| Compound | System | Functional | Remark | Result |
|---|---|---|---|---|
| 4H-silicon carbide | interstitial nitrogen atom adjacent to silicon-site titanium (Nᵢ–Ti(Si)), 4H polytype, charge +2, Cs symmetry | RPBE at r²SCAN's lattice | - | bond length N-C (at the defect) 1.276 Å |
| reaction chd* → cyclo[CH2CHCHCHCHCH]* + H* on Mo(110) precovered with 1.1 PhMe per nm² | 1.75 nm² cell, chd: 1,3-cyclohexadiene | harmonic transition-state theory on rev-vdW-DF2 | this method missed its lab check on clean surfaces' barriers; any barrier to entering the layer is left out; may be too fast, as any rise to the separated fragments isn't counted | log10 of the reaction probability per collision from the gas (300 °C, if the layer doesn't block it) 0.0 |
| reaction Ni(iPr-dad)2* → Ni(iPr-dad)* + iPr-dad* on Al/Ni-terminated NiAl(110) precovered with 0.6 iPr-dad per nm² | 1.64 nm² cell, iPr-dad: 1,4-diisopropyl-1,4-diazabutadiene | rev-vdW-DF2 | this method missed its lab check on clean surfaces' barriers; the path may rise further; any barrier to entering the layer is left out; only an estimate, as no saddle converged | energy of the transition state relative to the gas-phase reactant -0.01 eV |
| aqueous [La(C6H4O2)2(H2O)5]⁻ | distorted capped square antiprismatic, singlet, ligand bound by 4 phenolic O; ligand, in any protonation state: catecholate | B3LYP-D4/C-PCM with no outer waters | - | highest harmonic wavenumber 3816 cm-1 |